According to revPBE, fluorite-type PtGa$_2$ (Fm-3m) (remark: doubtful) has an average DOS within approximately ±0.4 eV of the Fermi level of 0.433 states/eV per atom.